Hf<sub>2</sub>N<sub>2</sub>Zr (space group No. 166)
functional: r2SCAN
energy of formation: -1.63 eV per atom